First-principles data

r2SCAN meta-GGA gives Cl substituting for Si at the coincidence interface of Si-terminated CoSi2(111) with N-terminated wurtzite AlN(000-1) (one solute atom per 1.10 nm², matched at 9:13 surface cells, rotated by 13.9°, AlN strained by 0.7% and 0.7%) (remark: this method missed its lab check; an idealized interface, with no sites tried inside the AlN; may not be fully relaxed; the conductor would break within itself first) a Rice-Wang change in work of separation per solute atom, solute on the CoSi2 fracture surface (negative if embrittling) of -1.66 eV and an areal change in work of separation caused by the solute (negative if embrittling), solute on the CoSi2 fracture surface of -0.24 J/m2.